* PbTcO<sub>3</sub> [Fd-3m]: DFT-r2SCAN (remark: the magnetic order is undecided) magnetic moment 0.5 μB per atom